Simulation summary

Zn3BeSe4 in I-42m, (110)-oriented surface / r2SCAN+rVV10 / surface energy γ: 0.59 J m⁻²
Ca2MgPd13Si2 in P4/mmm, (113)-oriented surface / DFT-r2SCAN / surface energy γ: 1.42 J m⁻²
AlRhO3 in R-3, (0001)-oriented surface / DFT-r2SCAN / surface energy γ: 1.68 J m⁻²
InSnNb2S4 in P3m1, (0001)-oriented surface / DFT-r2SCAN / surface energy γ: 0.08 J m⁻²
Na2Ca6Mn8H3Si15BO45 in P1, (010)-oriented surface / r2SCAN+U / surface energy γ: 0.77 J m⁻²
ordered ZrGe0.75Si1.25 in Amm2, (213)-oriented surface / DFT-r2SCAN / surface energy γ: 1.45 J m⁻²
Cs2KYH6 in P4/mmm, (103)-oriented surface / DFT-r2SCAN / surface energy γ: 0.20 J m⁻²
Zr2AlSi in Amm2, (111)-oriented surface / DFT-r2SCAN / surface energy γ: 1.79 J m⁻²
Sc17Ti4Ta4C21 in P-1, (1-11)-oriented surface / DFT-r2SCAN / surface energy γ: 2.10 J m⁻²
Ni4Zn2AlGe in P4/mmm, (113)-oriented surface, no spin / DFT-PBEsol / surface energy γ: 1.73 J m⁻²
W2Si3 in I4/mmm, (103)-oriented surface / DFT-r2SCAN / surface energy γ: 1.87 J m⁻²
Ti2RuIr2Ge2 in I-42d, (102)-oriented surface / DFT-r2SCAN / surface energy γ: 2.04 J m⁻²